First-principles data

With DFT-PBEsol, we obtain for Bi₃Pt₄Sb₅ [R3, #146] a shear modulus of 48 GPa and a Young's modulus of 126 GPa.

With DFT (r2SCAN), we obtain for 2-MnP₄ a shear modulus of 125 GPa and a Young's modulus of 291 GPa.

Calculations on Zr26N27 [Fm-3m] with DFT (LDA) yield a shear modulus of 168 GPa and a Young's modulus of 418 GPa.

Calculations on Ca₈Ni₁₅SiO₃₉H [Pm, #6] with r2SCAN+U yield a shear modulus of 33 GPa and a Young's modulus of 87 GPa.

Calculations on InAuTh [F4̄3m, #216] with DFT (r2SCAN) yield a shear modulus of 39 GPa and a Young's modulus of 103 GPa.

Calculations on Sn₂In₃Cu₃Pt₂Hf₅ [Cm, #8] with r2SCAN+rVV10 yield a shear modulus of 72 GPa and a Young's modulus of 182 GPa.

Calculations on PtNi [P3̄m1, #164] with DFT (r2SCAN) yield a shear modulus of 96 GPa and a Young's modulus of 251 GPa.

With r2SCAN+rVV10, we obtain for Cd₂P₃Cl [C2/c, #15] a shear modulus of 26 GPa and a Young's modulus of 66 GPa.

With DFT (r2SCAN), we obtain for RhNb2O6 [P42/mnm] a shear modulus of 85 GPa and a Young's modulus of 226 GPa.

With DFT (r2SCAN), we obtain for ordered Hf₀.₈₇₅Ti₀.₁₂₅O₂ [P1, #1] a shear modulus of 102 GPa and a Young's modulus of 252 GPa.

Calculations on L21 GaTaCo₂ with DFT (r2SCAN) yield a shear modulus of 106 GPa and a Young's modulus of 275 GPa.

Calculations on Sc2Ru2In [P4/mbm] with DFT (r2SCAN) yield a shear modulus of 38 GPa and a Young's modulus of 103 GPa.